AuCu2Sn3 [C2/m] by DFT (PBEsol) => min. internuclear distance 2.588 Å
bcc gold by PW91 => DOS within ~0.2 eV of E_F 0.294 states/eV per atom, average band velocity magnitude at E_F 13.69 10⁵ m/s
ZrTi2N3 [Immm] by DFT-LDA => DOS within ~0.2 eV of E_F 0.416 states/eV per atom
BP, (110) film, about 10 Å thick by DFT (PBE) => conduction band minimum below the vacuum level 5.07 eV
ruthenium palladium silicide RuPdSi4 [R-3m], neutral vacant ruthenium site (Va_Ru), 24-atom supercell, referenced to the pure elements by WC (remark: doubtful: it includes the strain energy of another functional's geometry) => ΔE_f 1.62 eV
titanium tin oxide TiSnO4 [I-4m2], substitutional gallium on the tin site (Ga_Sn), on 1 of 5 sublattice sites by MACE-MPA-0+D3(BJ) (machine-learned potential) => substitution energy E_sub 0.61 eV
ordered CdS0.75Se0.25 [Pmm2], neutral vacant cadmium site (Va_Cd) (next to 4 S), cell size N_atoms = 32 by DFT (PBE) (remark: doubtful: the moment doesn't fit the electron count, so bands are partly filled on this k-mesh) => cell spin magnetic moment 0.888 μB, maximum site-projected spin moment 0.121 μB
Zn3S2Se [R3] by DFT (PBEsol) => lattice constant a 6.668 Å, cell length c 18.96 Å
copper tin oxide CuSnO2 [P4mm] by PBE+D3(BJ) => lattice constant a 3.864 Å, cell length c 4.015 Å, calculated density 5.935 g/cm3, ⟨d_NN⟩ 2.037 Å, average interlayer spacing 4.014 Å
Ag-Cu-Al compound Ag2CuAl [I-4m2], (100) slab, d_slab = 3.8 Å by DFT (PBE) => WF 4.40 eV
Cu2ScInW4O16 [C2] by DFT (PBEsol) (remark: doubtful) => average electron effective mass 1.63 m_e
2H-CuInO2 [P63/mmc], (11-20) surface, 6.7 Å film by r²SCAN+rVV10 => calculated E_g (direct) 0.548 eV
(11-20) Li3AgPCl surface [R3m], d_slab = 3.5 Å by PET-OMat-S (machine-learned potential) => surface formation energy 0.40 J m-2
NbSe2 [P63/mmc], neutral Nb vacancy, 24-atom cell by PBE+D3(BJ) => DOS within ~0.4 eV of E_F 0.593 states/eV per atom
Bi2Sb2Se3Te3 [Cm], (010) surface, 8.4 Å film by DFT-LDA (remark: doubtful: it includes the strain energy of another functional's geometry) => surface formation energy 0.44 J m-2
NbWS2Se2 [Cm] by optB88-vdW => ΔH_f -0.92 eV atom⁻¹